indium phosphide, phosphorus-site oxygen, spin state with total moment 0 μB for defect charge +1 and 1 μB for defect charge 0 by DD-r2SCAN (remark: such values missed their lab check) -> emission width at 0 K (electron capture at charge +1) 0.13 eV, emission width at 0 K (hole capture at charge 0) 0.13 eV
quartz (silica) (P3221), hydrogen interstitial, spin state with total moment 1 μB for defect charge 0 and 0 μB for defect charge -1 by DD-r2SCAN (remark: one charge is never the lowest (negative U); such values missed their lab check) -> emission width at 0 K (electron capture at charge 0) 0.57 eV, emission width at 0 K (hole capture at charge -1) 0.78 eV
aluminum nitride, aluminum-site nickel, spin state with total moment 3 μB for defect charge 0 and 2 μB for defect charge -1 by r²SCAN (remark: such values missed their lab check) -> emission width at 0 K (electron capture at charge 0) 0.53 eV, emission width at 0 K (hole capture at charge -1) 0.51 eV
silicon, cadmium interstitial, net spin moment: 1 μB for charge +1, 0 μB for charge 0, metastable defect configuration for charge 0 by DD-r2SCAN (remark: one charge is never the lowest (negative U); such values missed their lab check) -> emission width at 0 K (electron capture at charge +1) 0.04 eV, emission width at 0 K (hole capture at charge 0) 0.04 eV